First-principles data

4H-carborundum, P-Sc pair (P_Si–Sc_Si), polytype 4H, defect charge +1, local symmetry C1 by PBEsol at r2SCAN's lattice → mean separation of the defect's phosphorus atom from 2 neighbouring carbon atoms 1.781 Å